## NaLiAg2HfS4 (P-42m)
PBEsol results
average electronic part of the relative permittivity: 4.542
zero-frequency electronic refractive index (directional average): 2.131
ne − no: -0.220

## cuprous hexafluoroantimonate (R-3, rhombohedral)
PBEsol results
electronic DOS in a window of about ±0.2 eV centered on the Fermi energy: 0.327 states/eV per atom
spin polarization ratio near the Fermi energy: -56.79 %
max. atomic spin moment ms: 0.124 Bohr magnetons

## CoAu2CuSn2 (Immm)
PBEsol results
remark: not the ground state
electronic DOS in a window of about ±0.2 eV centered on the Fermi energy: 0.628 states/eV per atom
spin polarization ratio near the Fermi energy: -33.79 %
G_Hill: 32.03 GPa
aggregate Young's modulus Y (VRH): 88.18 GPa
max. atomic spin moment ms: 0.903 Bohr magnetons
isotropic Poisson ratio (VRH): 0.376

## V2NiCu (P4/mmm, tetragonal)
LDA results
electronic DOS in a window of about ±0.2 eV centered on the Fermi energy: 0.948 states/eV per atom
Fermi velocity averaged over the Fermi surface: 3.472 10⁵ m/s

## CsNaO (P4/nmm, tetragonal)
TPSS results
conduction-band effective mass: 0.39 m0

## InGa3P4 (P3m1, trigonal)
PET-MAD-S 1.6 (machine-learned potential) results
direction-averaged lattice contribution to the thermal conductivity at 300 K: 44.26 W/(m·K)
300 K lattice thermal conductivity (LTC) transverse to the c axis: 49.02 W/(m·K)
lattice contribution to the c-axis thermal conductivity at 300 K: 34.76 W/(m·K)
isotropic average of the lattice thermal conductivity tensor at 300 K in the absence of isotopic disorder: 46.05 W/(m·K)

## Ni6SnSb (P-6m2, hexagonal)
PET-OMat-S (machine-learned potential) results
vt (polycrystal): 2.483 km s⁻¹
ΘD (elastic): 354.2 K

## ZnHfN2 (I-42d, tetragonal)
PET-MAD-S 1.6 (machine-learned potential) results
remark: without LO-TO splitting
highest phonon wavenumber at q = 0 (without LO–TO splitting): 718 cm⁻¹

## ZrPdAuSn (F-43m, cubic)
PET-MAD-S 1.6 (machine-learned potential) results
elastic stiffness c11: 111.9 GPa
elastic stiffness c12: 127.8 GPa
elastic stiffness c44: 40.27 GPa

## GeNb2SiSb2 (P-4m2)
WC+SOC results
electronic DOS in a window of about ±0.4 eV centered on the Fermi energy: 0.248 states/eV per atom

## Ti2TaAl3 (Cmmm, orthorhombic)
HSE06 results
wavenumber of the lowest-lying optical phonon at the Brillouin zone centre (negative if imaginary): 190.9 cm⁻¹

## AlP3 (R-3m)
optPBE-vdW results
ΔHf: -0.24 eV atom⁻¹

## LiGePSe (R3m, rhombohedral)
PBEsol results
volume: 21.2 Å³/atom

## Ga6PSb5 (P3m1, trigonal)
PBEsol results
remark: metallic, and in good metals electrons carry most of the heat; the lattice part leaves out scattering by electrons, so may be too high
wavenumber of the lowest-lying optical phonon at the Brillouin zone centre (negative if imaginary): 29.41 cm⁻¹
direction-averaged lattice contribution to the thermal conductivity at 300 K: 13.86 W/(m·K)
300 K lattice thermal conductivity (LTC) transverse to the c axis: 15.61 W/(m·K)
isotropic average of the lattice thermal conductivity tensor at 300 K in the absence of isotopic disorder: 14.11 W/(m·K)

## Ba4La2AlInO2 (I4/mmm)
vdW-DF-C09 results
electronic DOS in a window of about ±0.2 eV centered on the Fermi energy: 0.783 states/eV per atom

## In2SnSe (I-42d)
LDA results
ΔHf: -0.18 eV atom⁻¹